Calculations on HfTaC2 [R-3m] with r2SCAN yield a theoretical density of 13.58 g cm⁻³, an energy relative to the most stable decomposition products of -14 meV atom⁻¹, a cohesion energy of 8.32 eV/atom and a total density of states (TDOS) at EF of 0.27 per eV per atom. When Ta0.5Hf0.5C (alloy, rock salt, Fm-3m) is measured, the density is 13.6 g/cm³ (X-ray diffraction).

With r2SCAN+rVV10, we obtain for PbTb2Te4(001) surface [P2/m] (remark: 4f levels left out) a VBM depth below vacuum of 4.55 eV.

Calculations on Y8WSi7O28 [Cm] with r2SCAN0 yield a cell volume per atom of 13.2 A^3/atom.

Calculations on tetragonal Y2Ge2O7 with a search for surface states (r2SCAN) yield a calculated combined extension of occupied and unoccupied surface states into the gap of 0.52 eV, a calculated in-gap extent of occupied surface states above the bulk VBM of 0.51 eV and a calculated extension of empty surface states into the gap from the conduction band edge of 0.01 eV.

With HSE06, we obtain for diamond-cubic Ge [Fd-3m] a calculated minimum direct band gap of 0.87 eV and a calculated band gap including spin-orbit coupling of 0.70 eV.

Calculations on Li7W5O16 [P1] with r2SCAN+U+rVV10 yield a largest local moment of 0.58 μB and a magnetic polarization J of 0.00 T.

With an optimally tuned hybrid (PBE-based, with a spin-orbit correction), we obtain for Tl2CdTe2 [Ibam] a calculated Eg,dir − Eg,fund (OT hybrid functional) of 0.05 eV.

Calculations on Ag3Al5 [Cm] with r2SCAN+rVV10 yield a calculated band gap of 0.00 eV.